SiHN(C(CH3)(NCH3))(CH3) adsorbed on the Ir(111) surface; RPBE//rev-vdW-DF2 (remark: the same calculation in rev-vdW-DF2 missed its lab check); formation energy (against CH4(g), NH3(g), SiH4(g) and H2(g)) 3.63 eV
the gas-phase dissociation GaMe(OAc)⁺ → Ga(OAc)⁺ + CH3; ωB97M-V//ωB97X-D3(BJ) (remark: not checked against measurements); dissociation energy at 0 K 3.68 eV
gaseous AsCl2(NHMe), name: dichloro(methylamino)arsine; ωB97M-V//ωB97X-D3(BJ) (remark: not checked against measurements; the ion is at best metastable); adiabatic ionization energy 8.96 eV
polar orthorhombic HfO2 (space group 29) with cation-site Be at 6.25% and compensating O vacancies on 3.12% of the O sublattice, stress-free, one quasi-random Hf30Be2O62 cell, uniform polarization reversal through the tetragonal structure; r²SCAN+rVV10 (remark: this method missed its lab check; the tetragonal structure is distorted; real films switch at far lower fields); intrinsic coercive field from the path's steepest slope (forward) 35.2 MV/cm; intrinsic coercive field from the path's steepest slope (backward) 15.0 MV/cm